Computed values

Formula	Case	Method	Remark	Hirshfeld charge on the Se atom [e]	Hirshfeld charge on the lone H on the central Se [e]	Hirshfeld charge on the diisopropylamido ligand [e]	Hirshfeld spin population on the Se atom	Hirshfeld spin population on the lone H on the central Se	Hirshfeld spin population on the diisopropylamido ligand
gaseous SeH(NiPr2)⁺	doublet, cation of: (diisopropylamido)hydridoselenium	ωB97X-D3(BJ)	the ion is at best metastable	0.36	0.09	0.55	0.37	0.01	0.62